Computed values

trigonal Ni3Cu3SeS5 [P3m1, #156]
functional: r²SCAN
electronic DOS in a window of about ±0.4 eV centered on the Fermi energy: 0.522 states/eV per atom
formation energy referenced to the P3m1 phases of CuNiS2 and CuNiSe2: 14.02 meV atom⁻¹

tetragonal ordered Sn0.5Ge0.5O [P4/nmm, #129], neutral vacant O site (next to 4 Ge), 32-atom cell, from the pure elements
functional: SevenNet-0 (machine-learned potential)
remark: doubtful: it includes the strain energy of another functional's geometry
defect formation energy: 3.32 eV

orthorhombic Mo2WSi6 [C222, #21], neutral vacant Mo site, 36-atom cell, from the pure elements
functional: LDA
remark: doubtful: it includes the strain energy of another functional's geometry
defect formation energy: 3.09 eV

tetragonal SnAl3 [I4/mmm, #139], neutral vacant Al site (site 2 of 2), 32-atom cell, Al-rich
functional: PET-MAD-S 1.6 (machine-learned potential)
defect formation energy: -0.05 eV